Simulation summary

Task: estimate the GGA-PBE result for ordered HfTa₀.₅Nb₀.₅C₂ (space group P4/mmm).
Answer: formation energy -0.8 eV per atom

Q: What does r²SCAN give for NaLi₄ReO₆ (space group C2)?
A: The formation energy is -2.1 eV per atom.

Task: estimate the LDA result for Ir₂P (space group Fm3̄m) (remark: doubtful: it includes the strain energy of another functional's geometry).
Answer: formation energy -0.4 eV per atom

Task: estimate the PBE+D3(BJ) result for a sheet of ordered Hf₀.₅Zr₀.₅S₂ (space group C2/m) (layer number N = 1).
Answer: formation energy -1.6 eV per atom